brownmillerite-type Al2Ca2O5(110) slab; r²SCAN (remark: about 2.1 eV more on a face of like energy); E_vac − E_CBM (semilocal DFT): -0.20 eV; semilocal ionisation potential IP = E_vac − E_V: 4.14 eV
orthorhombic CuLa2CsSe4(130) slab (space group Cmcm); r²SCAN+rVV10; E_vac − E_CBM (semilocal DFT): 3.00 eV; semilocal ionisation potential IP = E_vac − E_V: 4.18 eV
KAlTe2 (space group I4/mcm), (110) surface; r²SCAN+rVV10 (remark: about 2.2 eV more on a face of like energy); E_vac − E_CBM (semilocal DFT): 1.32 eV; semilocal ionisation potential IP = E_vac − E_V: 3.42 eV
trirutile Li2GeF6(001) slab; r²SCAN+rVV10 (remark: about 1.9 eV more on a face of like energy); E_vac − E_CBM (semilocal DFT): 1.49 eV; semilocal ionisation potential IP = E_vac − E_V: 8.75 eV
tetragonal Sn2TiO6(110) slab (space group P42/mnm); r²SCAN+rVV10; E_vac − E_CBM (semilocal DFT): 5.67 eV; semilocal ionisation potential IP = E_vac − E_V: 7.91 eV
GaAlN2 (space group P3m1), (10-10) surface; r²SCAN+rVV10; E_vac − E_CBM (semilocal DFT): 2.57 eV; semilocal ionisation potential IP = E_vac − E_V: 6.12 eV
Cs2Zn3SnP4 (space group Cm), (010) surface; r²SCAN+rVV10 (remark: a learned potential puts a cut that couldn't be used 0.06 J/m² lower); E_vac − E_CBM (semilocal DFT): 2.85 eV; semilocal ionisation potential IP = E_vac − E_V: 3.23 eV
orthorhombic MoRb2F8(011) slab (space group Pnma); r²SCAN+rVV10 (remark: about 0.4 eV more on a face of like energy; the crystal distorts in a learned potential); E_vac − E_CBM (semilocal DFT): 4.83 eV; semilocal ionisation potential IP = E_vac − E_V: 7.68 eV
stannite-type SnCdCu2Te4(001) slab; r²SCAN+rVV10; E_vac − E_CBM (semilocal DFT): 4.50 eV; semilocal ionisation potential IP = E_vac − E_V: 4.68 eV
tetragonal TiScTlO4(001) slab (space group P4/nmm); r²SCAN+rVV10 (remark: the crystal distorts in a learned potential); E_vac − E_CBM (semilocal DFT): 2.15 eV; semilocal ionisation potential IP = E_vac − E_V: 4.31 eV
ilmenite BiNaO3(0001) slab; r²SCAN+rVV10; E_vac − E_CBM (semilocal DFT): 4.35 eV; semilocal ionisation potential IP = E_vac − E_V: 6.08 eV
In3PTe3 (space group Pmn21), (100) surface; r²SCAN+rVV10; E_vac − E_CBM (semilocal DFT): 4.61 eV; semilocal ionisation potential IP = E_vac − E_V: 4.84 eV
Sr5Nb3O12F (space group P63/m), (10-11) surface; r²SCAN+rVV10 (remark: about 0.4 eV less on a face of like energy; a learned potential puts a cut that couldn't be used 0.09 J/m² lower); E_vac − E_CBM (semilocal DFT): 1.46 eV; semilocal ionisation potential IP = E_vac − E_V: 6.42 eV
monoclinic BeZnSi2N4(010) slab (space group Pc); r²SCAN+rVV10; E_vac − E_CBM (semilocal DFT): 1.61 eV; semilocal ionisation potential IP = E_vac − E_V: 6.69 eV
pyroxene-type GaBiO3(010) slab; r²SCAN; E_vac − E_CBM (semilocal DFT): 2.44 eV; semilocal ionisation potential IP = E_vac − E_V: 4.82 eV
Cd3O2S (space group Cc), (010) surface; r²SCAN+rVV10; E_vac − E_CBM (semilocal DFT): 5.86 eV; semilocal ionisation potential IP = E_vac − E_V: 6.24 eV
orthorhombic Zn4CdSe4S(010) slab (space group Imm2); r²SCAN+rVV10; E_vac − E_CBM (semilocal DFT): 4.28 eV; semilocal ionisation potential IP = E_vac − E_V: 6.04 eV
β-Ti4Bi2O11(110) slab; r²SCAN+rVV10; E_vac − E_CBM (semilocal DFT): 3.78 eV; semilocal ionisation potential IP = E_vac − E_V: 6.33 eV
tetragonal CdMgGe2P4(110) slab (space group I-4); r²SCAN+rVV10; E_vac − E_CBM (semilocal DFT): 3.80 eV; semilocal ionisation potential IP = E_vac − E_V: 5.51 eV
schafarzikite-type NiSb2O4(110) slab; r²SCAN+U+rVV10; E_vac − E_CBM (semilocal DFT): 4.27 eV; semilocal ionisation potential IP = E_vac − E_V: 6.59 eV
stannite InZn2CuSe4(110) slab; r²SCAN+rVV10; E_vac − E_CBM (semilocal DFT): 4.58 eV; semilocal ionisation potential IP = E_vac − E_V: 5.30 eV
Ag2CdGeTe3Se (space group Cm), (221) surface; r²SCAN+rVV10; E_vac − E_CBM (semilocal DFT): 4.85 eV; semilocal ionisation potential IP = E_vac − E_V: 5.16 eV
orthorhombic InScN2(010) slab (space group Pmc21); r²SCAN; E_vac − E_CBM (semilocal DFT): 3.59 eV; semilocal ionisation potential IP = E_vac − E_V: 5.70 eV
orthorhombic WSnO4(010) slab; r²SCAN+rVV10; E_vac − E_CBM (semilocal DFT): 3.79 eV; semilocal ionisation potential IP = E_vac − E_V: 5.16 eV
monoclinic NaK2BP2(10-1) slab (space group C2/m); r²SCAN+rVV10 (remark: about 0.6 eV less on a face of like energy); E_vac − E_CBM (semilocal DFT): 1.16 eV; semilocal ionisation potential IP = E_vac − E_V: 3.31 eV
monoclinic Sn3BaS4(11-1) slab (space group Pm); r²SCAN+rVV10; E_vac − E_CBM (semilocal DFT): 3.05 eV; semilocal ionisation potential IP = E_vac − E_V: 3.96 eV
monoclinic PbIBr2(100) slab (space group C2/m); r²SCAN+rVV10 (remark: about 0.4 eV less on a face of like energy); E_vac − E_CBM (semilocal DFT): 4.62 eV; semilocal ionisation potential IP = E_vac − E_V: 6.43 eV
ScSb3Te6 (space group R-3m), (0001) surface; r²SCAN+rVV10; E_vac − E_CBM (semilocal DFT): 4.49 eV; semilocal ionisation potential IP = E_vac − E_V: 5.19 eV
monoclinic MgTeO4(010) slab (space group P2/c); r²SCAN+rVV10 (remark: about 0.4 eV more on a face of like energy); E_vac − E_CBM (semilocal DFT): 4.84 eV; semilocal ionisation potential IP = E_vac − E_V: 7.62 eV
hexagonal GaSrAsO(10-10) slab (space group P63mc); r²SCAN+rVV10; E_vac − E_CBM (semilocal DFT): 2.22 eV; semilocal ionisation potential IP = E_vac − E_V: 4.04 eV
Cu3PSe3S (space group Cm), (110) surface; r²SCAN+rVV10; E_vac − E_CBM (semilocal DFT): 4.22 eV; semilocal ionisation potential IP = E_vac − E_V: 4.65 eV
Zn2Si2AsP3 (space group C2), (11-1) surface; r²SCAN+rVV10 (remark: about 0.5 eV less on a face of like energy); E_vac − E_CBM (semilocal DFT): 4.09 eV; semilocal ionisation potential IP = E_vac − E_V: 5.51 eV